Computed values

InB₄P₂As₃ [Imm2] by SCAN => density of states within about 0.2 eV of the Fermi level 0.092 states/eV per atom
VPd₇ [Fm3̄m] by HISS => density of states within about 0.2 eV of the Fermi level 0.456 states/eV per atom, spin polarisation near the Fermi level 52.40 %, largest spin moment on one atom 2.605 μB
Ge₃Si₃C₄ [Imm2], applied [010]–[100] shear of +0.75% by r2SCAN meta-GGA => density of states within about 0.2 eV of the Fermi level 0.114 states/eV per atom, energy relative to the unstrained cell 0.179 meV/atom, shear stress 0.630 GPa
SrLaRu₂Ge₂ [P4mm], applied [100]–[001] shear of +2.25% by DFT-LDA => density of states within about 0.2 eV of the Fermi level 0.730 states/eV per atom, energy relative to the unstrained cell 0.787 meV/atom, shear stress 0.523 GPa
Fe₅Si [P3̄m1], +1% biaxial strain parallel to (0001) by DFT-LDA => density of states within about 0.2 eV of the Fermi level 1.000 states/eV per atom, spin polarisation near the Fermi level 6.08 %, largest spin moment on one atom 2.284 μB
Pt₃Zn₄ [R3̄m] by OFR2 => density of states within about 0.2 eV of the Fermi level 0.354 states/eV per atom
MnPd₂PtNi₄ [P4/mmm] by WC => density of states within about 0.2 eV of the Fermi level 1.423 states/eV per atom, spin polarisation near the Fermi level -43.86 %, largest spin moment on one atom 3.586 μB
Cr₇Ge [Pm3̄], -2% biaxial strain parallel to (111) by DFT-LDA => density of states within about 0.2 eV of the Fermi level 0.965 states/eV per atom
D022 VAl3 [I4/mmm] by optB88-vdW => density of states within about 0.2 eV of the Fermi level 0.241 states/eV per atom, mean Fermi velocity 1.963 10⁵ m/s
CrNb₉ [P4/mmm] by r2SCAN meta-GGA => density of states within about 0.2 eV of the Fermi level 1.391 states/eV per atom
HfTiGe [P4/nmm], +3% biaxial strain in the (110) plane, other dimensions held by rMS-RPBEl => density of states within about 0.2 eV of the Fermi level 0.801 states/eV per atom
Fe₇GaN₂ [P4/mmm] by DFT (PBEsol) => density of states within about 0.2 eV of the Fermi level 1.063 states/eV per atom, spin polarisation near the Fermi level -28.37 %, largest spin moment on one atom 2.939 μB, magnetocrystalline anisotropy (positive for an easy axis) -0.002 meV/atom, magnetocrystalline anisotropy per volume (positive for an easy axis) -0.033 MJ/m³, orbital moment of the most magnetic element 0.036 μB